Calculated properties

YZrN2 (#166)
functional: r²SCAN
relative width of the superconducting gap distribution on the Fermi surface (r2SCAN functional): 41 %
coherence length ξ of the defect-free superconductor calculated with the r2SCAN functional: 461 nm
λL (clean limit, r2SCAN): 39 nm
λep⟨(ħω)²⟩ with the r²SCAN functional: 909 meV²
r2SCAN logarithmically averaged phonon energy ħω_log: 37.5 meV

Zr3ZnO (#63)
functional: r²SCAN
relative width of the superconducting gap distribution on the Fermi surface (r2SCAN functional): 30 %
coherence length ξ of the defect-free superconductor calculated with the r2SCAN functional: 249 nm
λL (clean limit, r2SCAN): 70 nm
λep⟨(ħω)²⟩ with the r²SCAN functional: 229 meV²
ω_log: 17.4 meV

TiV5C6 (#12)
functional: r²SCAN
relative width of the superconducting gap distribution on the Fermi surface (r2SCAN functional): 55 %
coherence length ξ of the defect-free superconductor calculated with the r2SCAN functional: 19 nm
λL (clean limit, r2SCAN): 56 nm
λep⟨(ħω)²⟩ with the r²SCAN functional: 1429 meV²
r2SCAN logarithmically averaged phonon energy ħω_log: 30.2 meV

ordered Hf0.125Zr0.875 (#71)
functional: r²SCAN
relative width of the superconducting gap distribution on the Fermi surface (r2SCAN functional): 49 %
coherence length ξ of the defect-free superconductor calculated with the r2SCAN functional: 18 nm
λL (clean limit, r2SCAN): 99 nm
λep⟨(ħω)²⟩ with the r²SCAN functional: 201 meV²
r2SCAN logarithmically averaged phonon energy ħω_log: 12.7 meV

Sc5SbTe4 (#87)
functional: r²SCAN
relative width of the superconducting gap distribution on the Fermi surface (r2SCAN functional): 55 %
coherence length ξ of the defect-free superconductor calculated with the r2SCAN functional: 267 nm
λL (clean limit, r2SCAN): 56 nm
λep⟨(ħω)²⟩ with the r²SCAN functional: 134 meV²
r2SCAN logarithmically averaged phonon energy ħω_log: 13.1 meV
thermodynamic critical magnetic field at 0 K: 17 mT

cubic tantalum carbide
functional: r²SCAN
relative width of the superconducting gap distribution on the Fermi surface (r2SCAN functional): 26 %
coherence length ξ of the defect-free superconductor calculated with the r2SCAN functional: 58 nm
λL (clean limit, r2SCAN): 33 nm
λep⟨(ħω)²⟩ with the r²SCAN functional: 1237 meV²
r2SCAN logarithmically averaged phonon energy ħω_log: 19.7 meV

NbSi (Cmcm)
functional: r²SCAN
relative width of the superconducting gap distribution on the Fermi surface (r2SCAN functional): 99 %
coherence length ξ of the defect-free superconductor calculated with the r2SCAN functional: 73 nm
λL (clean limit, r2SCAN): 49 nm
λep⟨(ħω)²⟩ with the r²SCAN functional: 366 meV²
r2SCAN logarithmically averaged phonon energy ħω_log: 12.9 meV
defect-free depairing current density jdp: 58.25 MA/cm²